Simulation summary

According to GGA-PBE, a N-for-O substitution (site 3 of 4) in TiO₂(B) (12.5% N doping) has a calculated largest gap near EF of 1.115 eV and a calculated E_LUMO − E_HOMO of 0.191 eV. In the lab, TiO2 (TiO2 (B), C2/m) shows a band gap of 3.0 eV (n-type).